According to transition-state theory on optB88-vdW//r²SCAN+rVV10, the reaction O-H* + Hf(MeCp)2Me(OMe) → O-Hf(MeCp)2(OMe)* + CH4 (Hf(MeCp)2Me(OMe) = methoxo(methyl)bis(methylcyclopentadienyl)hafnium) at a full inhibitor layer of bis(dimethylamino)dimethylsilane (bound by SiMe2(NMe2)2 + H* → SiC4H12N* + C2H7N; 2.1 per nm²) on amorphous SiO2 with 4.1 OH/nm² (lateral cell area 1.45 nm², under 10 Pa of gas) (remark: not checked against measurements; one patch of a glass that a learned potential made; the slab has a lower form; with estimated vibrations) has a Arrhenius activation energy of the reaction from the adsorbed state (250 °C) of 1.51 eV, a log10 of the rate constant of the reaction from the adsorbed state in s⁻¹ (250 °C) of -1.8, a log10 of the reverse rate constant in s⁻¹ (250 °C) of 7.1 and a log10 of the reaction probability per collision (250 °C) of -9.3.
According to transition-state theory on rev-vdW-DF2//r²SCAN+rVV10, the reaction MoCl5 → MoCl4* + Cl* at a full inhibitor layer of (dimethylamino)trimethylsilane (bound by SiMe3(NMe2) → SiC5H14N* + ½ H2; 2.0 per nm²), less one molecule per cell, on Co(0001) (clean surface) (lateral cell area 1.47 nm², under 10 Pa of gas) (remark: not checked against measurements; with estimated vibrations) has a Arrhenius activation energy of the reaction from the adsorbed state (400 °C) of 0.21 eV, a log10 of the rate constant of the reaction from the adsorbed state in s⁻¹ (400 °C) of 11.7, a log10 of the reverse rate constant in s⁻¹ (400 °C) of 12.9 and a log10 of the forward rate per site in s⁻¹, ignoring the reverse reaction (400 °C) of 4.1.
According to transition-state theory on optB88-vdW//r²SCAN+rVV10, the reaction [C8H17S]* + MoCl5 → Cl* + [C8H17S]MoCl4* at a full inhibitor layer of 1-octanethiol (bound by OctSH → C8H17S* + ½ H2; 5.9 per nm²) on bare Mo(110) (1.54 nm² cell, gas at 10 Pa) (remark: not checked against measurements; from a constrained structure, not a true saddle; the adsorbed precursor is ionized, so this holds only at about one per cell; the top may be a constrained point on the way into the layer; with estimated vibrations) has a Arrhenius activation energy of the reaction from the adsorbed state (400 °C) of 3.34 eV and a log10 of the rate constant of the reaction from the adsorbed state in s⁻¹ (400 °C) of -12.6.
At the transition-state theory on r²SCAN+rVV10 level, the reaction O-H* + AlMe3 → O-AlMe2* + CH4 (AlMe3 = trimethylaluminium) on Cu2O(100) with a bridging OH density of 5.6 nm⁻², as a model of the native oxide on Cu (lateral cell area 1.43 nm², under 10 Pa of gas) (remark: this method missed its lab check on sticking probabilities) shows a Arrhenius activation energy of the reaction from the adsorbed state (250 °C) of 0.44 eV, a log10 of the prefactor of the reaction from the adsorbed state in s⁻¹ (250 °C) of 12.8, a log10 of the rate constant of the reaction from the adsorbed state in s⁻¹ (250 °C) of 8.5, a log10 of the reverse rate constant in s⁻¹ (250 °C) of -1.8 and a log10 of the reaction probability per collision (250 °C) of 0.0.